{"compound": "PtSn2", "space_group": "No. 140", "method": "HSEsol+SOC", "theoretical band gap [eV]": 0.00}
{"compound": "AlGaSb2", "space_group": "No. 160", "system": "periodic 1/1 multilayer", "method": "N12-SX", "theoretical band gap [eV]": 1.01}
{"compound": "Ta3W4Mo", "space_group": "No. 25", "method": "HSEsol", "theoretical band gap [eV]": 0.00}
{"compound": "BaPb2V6O18", "space_group": "C2", "system": "+4.5% shear strain between [001] and [010]", "method": "r²SCAN", "theoretical band gap [eV]": 2.84}
{"compound": "MgHg4SeTe4", "space_group": "Imm2", "method": "HSE", "theoretical band gap [eV]": 0.32}
{"compound": "Na2LiSb", "space_group": "F-43m", "method": "HSE", "theoretical band gap [eV]": 1.25}
{"compound": "Li3AgSn2O6", "space_group": "No. 4", "method": "HSE", "theoretical band gap [eV]": 1.85}
{"compound": "Rb2PbSe2O8", "space_group": "R-3m", "method": "GGA-PBEsol", "theoretical band gap [eV]": 3.49}